Simulation summary

Formula  Space group  Functional  Result
K3Pb2NbS6  C2/m  r²SCAN+rVV10  shortest Nb–S bond length 2.50 Å; shortest Pb–S bond length 2.90 Å; shortest K–S bond length 3.06 Å
Cs2GaAlSe4  C2  r²SCAN+rVV10  shortest Al–Se bond length 2.40 Å; shortest Ga–Se bond length 2.41 Å; shortest Cs–Se bond length 3.74 Å
Ce5Sb3  P63/mcm  r²SCAN+rVV10  shortest Ce–Sb bond length 3.19 Å; dNN(Ce–Ce) 3.22 Å
Sc3ZrZn4  P4/mmm  r2SCAN  shortest Sc–Zn bond length 2.86 Å; shortest Zr–Zn bond length 2.90 Å
Hg5Tl2Te  Cm  r2SCAN  dNN(Hg–Hg) 3.03 Å; shortest Tl–Te bond length 3.12 Å; shortest Hg–Tl bond length 3.16 Å
Fr4Ca3Br10  I4/mmm  r²SCAN+rVV10  shortest Ca–Br bond length 2.83 Å; shortest Fr–Br bond length 3.64 Å
CuAsOSe  P21  r2SCAN  shortest As–O bond length 1.79 Å; shortest Cu–Se bond length 2.35 Å
Ba7Tl3O2  Cmmm  r2SCAN  shortest Ba–O bond length 2.68 Å; dNN(Tl–Tl) 3.63 Å; shortest Ba–Tl bond length 3.65 Å
TlTaCl6  C2/c  r²SCAN+rVV10  shortest Ta–Cl bond length 2.36 Å; shortest Tl–Cl bond length 3.44 Å
Y6Ag2N  P21/c  r2SCAN  shortest Y–N bond length 2.41 Å; shortest Y–Ag bond length 2.86 Å
CaSbO2I  P21/m  r2SCAN  shortest Sb–O bond length 1.98 Å; shortest Ca–O bond length 2.32 Å; shortest Ca–I bond length 3.30 Å
MgIrPtGa  F-43m  r2SCAN  shortest Ir–Ga bond length 2.66 Å; shortest Mg–Pt bond length 2.66 Å
KPtGe2  Cmcm  r2SCAN  shortest Pt–Ge bond length 2.55 Å; shortest K–Pt bond length 3.39 Å
V3W4Cr  P4/mmm  r2SCAN  shortest W–Cr bond length 2.62 Å; shortest V–W bond length 2.64 Å
Ca2RhO3  Immm  r2SCAN  shortest Rh–O bond length 1.90 Å; shortest Ca–O bond length 2.27 Å
EuDyPd2In4  Amm2  r2SCAN  shortest Pd–In bond length 2.76 Å; shortest Dy–Pd bond length 2.97 Å; shortest Eu–Pd bond length 2.97 Å
In3Ga4Sn2  P-1  r2SCAN  dNN(Ga–Ga) 2.55 Å; shortest In–Ga bond length 2.83 Å; shortest Ga–Sn bond length 2.85 Å
ScPt5Al  P4/mmm  r2SCAN  shortest Pt–Al bond length 2.51 Å; shortest Sc–Pt bond length 2.80 Å
RbBiMgTe3  P21/m  r²SCAN+rVV10  shortest Mg–Te bond length 2.77 Å; shortest Bi–Te bond length 2.96 Å; shortest Rb–Te bond length 3.68 Å
SrPd2SbAs  P4/nmm  r2SCAN  shortest Pd–As bond length 2.55 Å; shortest Pd–Sb bond length 2.66 Å; shortest Sr–As bond length 3.36 Å
ordered Cs0.5Rb1.5Se  Pmc21  r²SCAN+rVV10  shortest Rb–Se bond length 3.32 Å; shortest Cs–Se bond length 3.60 Å
ScAu2Zn2Ga2  R-3m  r2SCAN  shortest Au–Ga bond length 2.57 Å; shortest Au–Zn bond length 2.61 Å; shortest Sc–Ga bond length 2.87 Å
Sc4RuCu2In  R-3m  r2SCAN  shortest Sc–Ru bond length 2.65 Å; shortest Sc–Cu bond length 2.78 Å; shortest Sc–In bond length 2.95 Å
Ba2Pd6SiB  R-3m  r2SCAN  shortest Pd–B bond length 2.17 Å; shortest Pd–Si bond length 2.52 Å; shortest Ba–Pd bond length 3.20 Å
Ba5Ge3  P4/ncc  r2SCAN  dNN(Ge–Ge) 2.61 Å; shortest Ba–Ge bond length 3.38 Å
Zr3Zn2  C2/m  r2SCAN  dNN(Zn–Zn) 2.64 Å; shortest Zr–Zn bond length 2.80 Å
C5H3NOS  P21/c  r²SCAN+rVV10  shortest H–O bond length 0.99 Å; shortest C–H bond length 1.08 Å; shortest C–N bond length 1.16 Å; shortest C–O bond length 1.34 Å; dNN(C–C) 1.38 Å; shortest C–S bond length 1.70 Å
CoN2Se2  C2/m  r²SCAN+rVV10  dNN(N–N) 1.09 Å; shortest Co–Se bond length 2.36 Å
BaRuOF4  Pbcm  r2SCAN  shortest Ru–O bond length 1.87 Å; shortest Ru–F bond length 1.93 Å; shortest Ba–F bond length 2.62 Å
Ru3PtGa4  Pmmm  r2SCAN  shortest Ru–Ga bond length 2.55 Å; shortest Pt–Ga bond length 2.61 Å
K2CuBr4  P4/mmm  r²SCAN+U+rVV10  shortest Cu–Br bond length 2.43 Å; shortest K–Br bond length 3.36 Å
Sc3ZnC4  Immm  r2SCAN  dNN(C–C) 1.41 Å; shortest Zn–C bond length 2.23 Å; shortest Sc–C bond length 2.33 Å